Simulation summary

DFT (PBEsol) run on α-quartz GeO2(0001), 7.6 Å thick film finished: surface energy per unit area = 0.9 J m⁻²
PET-OMat-S (machine-learned potential) run on MnP-type ZrTe(010), 7.5 Å thick film finished: surface energy per unit area = 0.8 J m⁻²
DFT (PBE) run on B-type Y2O3(100), 11.3 Å thick film (remark: doubtful: it includes the strain energy of another functional's geometry) finished: surface energy per unit area = 1.2 J m⁻²; vs observed: Y2O3 (monoclinic, C2/m): mean surface energy 2.78 J/m² (surface enthalpy)
DFT (r2SCAN) run on CuPt-ordered Ga2PAs(11-20), 7.8 Å thick film (remark: doubtful: it includes the strain energy of another functional's geometry) finished: surface energy per unit area = 0.8 J m⁻²